First-principles data

With r2SCAN-D4//ωB97X-D3(BJ), we obtain for the gas-phase ion-pair formation e⁻ + 4-MeOC6H4NH2 → C7H7O⁺ (SMILES COc1cc[c]cc1) + NH2⁻ + e⁻ (parent molecule: 4-methoxyaniline) (remark: not checked against measurements; a ground state's spin is unsure) a thermochemical threshold Eth(0 K) of 11.58 eV.
With ωB97M-V//ωB97X-D3(BJ), we obtain for the electron-induced dipolar dissociation of gaseous NbFCl3 into Cl⁻ and NbFCl2⁺ (remark: not checked against measurements) a thermochemical threshold Eth(0 K) of 8.69 eV.
Calculations on electron-impact cracking of AlOCl2 gas to AlOCl⁺ + Cl + 2e⁻ with ωB97M-V//ωB97X-D3(BJ) (remark: not checked against measurements) yield a thermochemical threshold Eth(0 K) of 13.16 eV.
Calculations on the gas-phase ion-pair formation e⁻ + TeMeCl → TeMe⁺ + Cl⁻ + e⁻ with ωB97M-V//ωB97X-D3(BJ) (remark: not checked against measurements) yield a thermochemical threshold Eth(0 K) of 7.39 eV.
With ωB97M-V//ωB97X-D3(BJ), we obtain for the gas-phase dissociative ionization e⁻ + WO2(OH) → WO(OH) + O⁺ + 2 e⁻ (remark: not checked against measurements) a thermochemical threshold Eth(0 K) of 20.90 eV.
With B2GP-PLYP-D3(BJ)//ωB97X-D3(BJ), we obtain for the gas-phase dissociative electron attachment e⁻ + TaF5(AsH3) → TaF4(AsH3)⁻ (as loosely held pieces) + F (remark: not checked against measurements) a thermochemical threshold Eth(0 K) of 4.51 eV.
Calculations on the gas-phase dissociative ionization e⁻ + Os(OH) → Os⁺ + OH + 2 e⁻ with CCSD(T)//ωB97X-D3(BJ) (remark: not checked against measurements; includes a large, rough spin-orbit shift) yield a thermochemical threshold Eth(0 K) of 11.85 eV.
With PBE0-D3(BJ)//ωB97X-D3(BJ), we obtain for the gas-phase ion-pair process e⁻ + ZrCl3(O2CH) → ZrCl3⁺ + O2CH⁻ + e⁻ (remark: not checked against measurements) a thermochemical threshold Eth(0 K) of 9.55 eV.
With PBE0-D3(BJ)//ωB97X-D3(BJ), we obtain for the gas-phase dissociative ionization e⁻ + SnCl(NMe2)2 → Sn(NMe2)2 + Cl⁺ + 2 e⁻ (remark: not checked against measurements) a thermochemical threshold Eth(0 K) of 15.37 eV.
With B2GP-PLYP-D3(BJ)//ωB97X-D3(BJ), we obtain for the gas-phase dissociative electron attachment e⁻ + Al(hfac) → Al + hfac⁻ (hfac: hexafluoroacetylacetonato) (remark: not checked against measurements) a thermochemical threshold Eth(0 K) of 1.25 eV.
Calculations on gas-phase RuI2(CO)2⁺ production via e⁻ + RuI2(CO)3 → RuI2(CO)2⁺ + CO + 2e⁻ with r2SCAN-D4//ωB97X-D3(BJ) (remark: not checked against measurements) yield a thermochemical threshold Eth(0 K) of 9.64 eV.
With B2GP-PLYP-D3(BJ)//ωB97X-D3(BJ), we obtain for the electron-induced dipolar dissociation of gaseous TiF2Cl2 into F⁻ and TiFCl2⁺ (remark: not checked against measurements) a thermochemical threshold Eth(0 K) of 11.19 eV.
With ωB97M-V//ωB97X-D3(BJ), we obtain for the gas-phase dissociative electron attachment e⁻ + AuF2 → AuF⁻ + F (remark: not checked against measurements; includes a large, rough spin-orbit shift) a thermochemical threshold Eth(0 K) of 0.94 eV.
With B2GP-PLYP-D3(BJ)//ωB97X-D3(BJ), we obtain for the gas-phase dissociative electron attachment e⁻ + ZnBrI → ZnBr⁻ + I (remark: not checked against measurements) a thermochemical threshold Eth(0 K) of 1.01 eV.
Calculations on the gas-phase dissociative ionization e⁻ + AlF2Cl → AlFCl⁺ + F + 2 e⁻ with B2GP-PLYP-D3(BJ)//ωB97X-D3(BJ) (remark: not checked against measurements) yield a thermochemical threshold Eth(0 K) of 14.77 eV.
Calculations on the electron-induced dipolar dissociation of gaseous AlCl3 into Cl⁻ and AlCl2⁺ with B2GP-PLYP-D3(BJ)//ωB97X-D3(BJ) (remark: not checked against measurements) yield a thermochemical threshold Eth(0 K) of 9.19 eV.
With PBE0-D3(BJ)//ωB97X-D3(BJ), we obtain for gas-phase BF3⁺ production via e⁻ + BF3(NH3) → BF3⁺ + NH3 + 2e⁻ (remark: not checked against measurements) a thermochemical threshold Eth(0 K) of 15.94 eV.
Calculations on the gas-phase dissociative ionization e⁻ + Hf(NMe2)2(NEtMe) → Hf(NMe2)2⁺ + NEtMe + 2 e⁻ with ωB97M-V//ωB97X-D3(BJ) (remark: not checked against measurements) yield a thermochemical threshold Eth(0 K) of 9.48 eV.
Calculations on the dissociative (e, 2e) ionization of an isolated GaH3(CO) molecule into free CO and the loosely bound complex GaH3⁺ with PBE0-D3(BJ)//ωB97X-D3(BJ) (remark: not checked against measurements) yield a thermochemical threshold Eth(0 K) of 10.45 eV.
With CCSD(T)//ωB97X-D3(BJ), we obtain for the gas-phase dissociative electron attachment e⁻ + Sn(OMe)3 → Sn(OMe)2 + OCH3⁻ (remark: not checked against measurements) a thermochemical threshold Eth(0 K) of -0.31 eV.
With PBE0-D3(BJ)//ωB97X-D3(BJ), we obtain for the gas-phase dissociative electron attachment e⁻ + nBuNH2 → NH2CH2CH2 + C2H5⁻ (parent molecule: butylamine) (remark: not checked against measurements) a thermochemical threshold Eth(0 K) of 3.98 eV.
Calculations on the gas-phase dissociative ionization e⁻ + TiCl3(SMe) → TiCl2(SMe) + Cl⁺ + 2 e⁻ with CCSD(T)//ωB97X-D3(BJ) (remark: not checked against measurements; some of this molecule's thresholds have a large triples correction) yield a thermochemical threshold Eth(0 K) of 17.10 eV.
Calculations on the gas-phase dissociative ionization e⁻ + Sb(NMe2) → Sb + NMe2⁺ + 2 e⁻ with B2GP-PLYP-D3(BJ)//ωB97X-D3(BJ) (remark: not checked against measurements; a ground state's spin is unsure; the ion is taken intact, though it has a lower isomer) yield a thermochemical threshold Eth(0 K) of 10.71 eV.
Calculations on electron-impact cracking of VO2F gas to VO2⁺ + F + 2e⁻ with B2GP-PLYP-D3(BJ)//ωB97X-D3(BJ) (remark: not checked against measurements) yield a thermochemical threshold Eth(0 K) of 13.89 eV.